| Crystal | Space group | Method | Average partial charge on carbon by Bader partitioning [e] | Average partial charge on hydrogen by Bader partitioning [e] | Average partial charge on oxygen by Bader partitioning [e] | Average partial charge on nitrogen by Bader partitioning [e] | Average partial charge on fluorine by Bader partitioning [e] |
|---|---|---|---|---|---|---|---|
| C$_{16}$H$_{11}$F$_3$N$_2$O$_3$ | P$\bar{1}$, triclinic | r²SCAN+rVV10 | 0.31 | 0.08 | -1.04 | -0.35 | -0.68 |